First-principles data

r2SCAN meta-GGA run on GeCrTe₃, two-dimensional crystal finished: E_vac − E_CBM = 4.53 eV
GGA-PBE run on ordered CrI₀.₅Br₂.₅, two-dimensional crystal (remark: doubtful) finished: E_vac − E_CBM = 4.55 eV
PBE0@PBE run on GaTe, sheet, on the lattice of GaSe finished: E_vac − E_CBM = 2.97 eV
GGA-PBE run on Cd₂AsI, two-dimensional crystal (remark: doubtful) finished: E_vac − E_CBM = 4.14 eV
GGA-PBE run on HfSSe, two-dimensional crystal finished: E_vac − E_CBM = 5.01 eV
HSE06 hybrid DFT run on HfSeTe, two-dimensional crystal finished: E_vac − E_CBM = 4.61 eV
revTPSS run on MoO3, sheet, -1.2% biaxial strain in its plane finished: E_vac − E_CBM = 6.62 eV
r2SCAN meta-GGA run on Ga₅InTe₆, two-dimensional crystal, -1.2% in-plane biaxial strain finished: E_vac − E_CBM = 3.44 eV
HSEsol run on GeS, two-dimensional crystal finished: E_vac − E_CBM = 4.26 eV
PBE+D3 run on AlN, two-dimensional crystal finished: E_vac − E_CBM = 2.42 eV
GGA-PBEsol run on ordered W₀.₅Mo₀.₅S₂, two-dimensional crystal finished: E_vac − E_CBM = 4.01 eV
HSE06@PBE run on WMoSe3Te, sheet, +1.5% uniaxial strain along a shortest lattice vector (remark: doubtful) finished: E_vac − E_CBM = 3.55 eV
PBEsol+D3(BJ) run on CdBr₂, two-dimensional crystal finished: E_vac − E_CBM = 3.74 eV
HSE06 hybrid DFT run on WMoO6, sheet, -1% biaxial strain in its plane (remark: doubtful) finished: E_vac − E_CBM = 7.43 eV
HSE06@PBE run on GeBi₂Te₄, two-dimensional crystal (remark: doubtful) finished: E_vac − E_CBM = 4.14 eV
r2SCAN meta-GGA run on GaTeCl, two-dimensional crystal finished: E_vac − E_CBM = 4.16 eV
HSE06@PBE run on SnPbI₄, two-dimensional crystal finished: E_vac − E_CBM = 3.74 eV
HSE06@PBE run on InBi₂SbTe₆, two-dimensional crystal (remark: doubtful) finished: E_vac − E_CBM = 4.40 eV
HSE06@PBE run on ordered In₀.₇₅Ga₀.₂₅Se, two-dimensional crystal (remark: doubtful) finished: E_vac − E_CBM = 4.30 eV
r2SCAN meta-GGA run on MoSSe, two-dimensional crystal (remark: doubtful) finished: E_vac − E_CBM = 4.59 eV
HSEsol run on Bi2Te3, sheet finished: E_vac − E_CBM = 4.55 eV
GGA-PBE run on ordered WS₁.₅Se₀.₅, two-dimensional crystal (remark: doubtful) finished: E_vac − E_CBM = 3.45 eV
HSE06 hybrid DFT run on Zr2S3Se, sheet finished: E_vac − E_CBM = 5.51 eV
GGA-PBEsol run on MgCdCl4, sheet, +4% uniaxial strain in its plane, at right angles to a shortest lattice vector, other dimensions held finished: E_vac − E_CBM = 3.74 eV